Crystal; Symmetry; System; Method; Remark; Surface energy [J/m²]
InGeTe2; P21/c; (031) surface; r²SCAN+rVV10; -; 0.3
(10-1) CdPd6Rh4Si5 surface; Pm, No. 6; -; PBEsol; -; 1.7
Cd6InSb4I3; Fm-3m; (210) surface; r²SCAN+rVV10; -; 0.2
TaNiB2; C2/m; (100) surface, no spin; PBEsol; -; 2.8
(411) SnRu4Sc3 surface; Im-3m, No. 229; -; r2SCAN; -; 2.1
(321) Al8Ir7Os surface; Pm-3m, No. 221; -; PBEsol; -; 2.7
(01-15) Zn4Cu11GeSe16 surface; R3m, No. 160; -; r2SCAN; -; 0.5
(114) AlInZnGeSb4 surface; I-4, No. 82; -; r2SCAN; may be polar; 0.6
(011) Ag2BaP4 surface; Fddd, No. 70; -; r²SCAN+rVV10; -; 0.8
(102) Ni3La3Si7 surface; Amm2, No. 38; no spin; r2SCAN; -; 1.4
BaCaSi; Pnma; (201) surface; r2SCAN; -; 0.7
(110) CuAg2PSe4 surface; Pmn21, No. 31; -; r2SCAN; -; 0.2
(100) Be3ZnSe4 surface; Pmn21, No. 31; -; r²SCAN+rVV10; -; 0.6
(110) Pb2GeTa4O13 surface; P21, No. 4; -; r2SCAN; -; 1.0
(11-20) SnAl3KP4 surface; R3m, No. 160; -; r²SCAN+rVV10; -; 1.0
(100) Mg4P6N12Te surface; I-43m, No. 217; -; r2SCAN; -; 2.0
Ca6LaPt3; P63mc; (10-11) surface; r2SCAN; -; 0.7
(10-17) Al3Pt7O6 surface; R-3m, No. 166; -; r2SCAN; -; 1.6
V2O5; P4; (201) surface; r²SCAN+rVV10; -; 0.6
CsAlSeS; Cc; (130) surface; r2SCAN; -; 0.2
(01-12) ordered Sn0.125Ge0.875Te surface; R3m, No. 160; -; r²SCAN+rVV10; -; 0.4
(211) PdFe3N surface; Pm-3m, No. 221; -; r2SCAN; -; 2.0
(010) Ag3SbSe2S2 surface; Pmn21, No. 31; -; r²SCAN+rVV10; -; 0.3
(10-14) Hf5PtBa6O18 surface; R-3m, No. 166; -; r2SCAN; -; 1.1